C15 LaIr2
functional: r²SCAN
average self-force constant of La: 100 N/m
average self-force constant of Ir: 147 N/m

MnVP2O7 in C2
functional: r²SCAN+U
average self-force constant of Mn: 123 N/m
average self-force constant of V: 216 N/m
average self-force constant of P: 1005 N/m
average self-force constant of O: 363 N/m